| Crystal | Space group | Functional | Volume [Å^3/atom] |
|---|---|---|---|
| BaGeO2 | Cmcm | r2SCAN | 20.0 |
| Ga3P2Se | P-3m1 | r2SCAN+rVV10 | 21.7 |
| ZnGa3 | P42/mnm | r2SCAN | 19.1 |
| NdPrTe2 | R-3m | r2SCAN+rVV10 | 32.1 |
| Cd2Hg2MgSe5 | I-4m2 | r2SCAN+rVV10 | 28.1 |
| O8Tc3 | Pmma | r2SCAN | 12.2 |
| WC-type ruthenium monoboride | - | r2SCAN | 10.1 |
| KNaP6 | P1 | r2SCAN | 26.4 |
| B2C2Ti2W | R-3m | r2SCAN | 9.5 |
| bismuth pyrotitanate (Bi2Ti2O7) | P41212 | r2SCAN+U | 12.9 |
| Al6HfO18Sr7 | R-3 | r2SCAN | 14.6 |
| AlAuSnTe4 | P2/m | HSE06+D3 | 26.8 |